1. Cr2InGaO6 in Pm, #6: BEEF-vdW (remark: doubtful: the cells may differ in a second way, such as a distortion that only some of them made, so their differences needn't come from the stated change) volume per atom 11 A^3/atom
2. ScGa4N5 in I4/m, #87: GGA-PBEsol volume per atom 10 A^3/atom
3. W3VSi2C6 in P3m1, #156, pressure: 5 GPa: mBEEF volume per atom 11 A^3/atom
4. Mg5CdZn2O8 in P4/mmm, #123, pressure: 10 GPa: MACE-MPA-0 (machine-learned potential) volume per atom 10 A^3/atom
5. Si5GeS12 in C2, #5: r²SCAN volume per atom 26 A^3/atom
6. BeZn2S3 in P3m1, #156, pressure: 1 GPa: HSE volume per atom 18 A^3/atom
7. In5GaP4Bi2 in P3m1, #156: r²SCAN volume per atom 29 A^3/atom
8. RbF2 in I4/mmm, #139: MS-PBEl volume per atom 21 A^3/atom
9. ZrNiSi in Pnma, #62: PET-OMAD-S (machine-learned potential) volume per atom 15 A^3/atom
10. CoAl4 in I4/mmm, #139: GGA-PBEsol volume per atom 14 A^3/atom
11. MoV2S6 in R-3, #148, uniaxial strain ε = +0.8% along [11-20]: rVV10 volume per atom 18 A^3/atom
12. Ba2ZnGa in P4/mmm, #123: GGA-PBEsol volume per atom 32 A^3/atom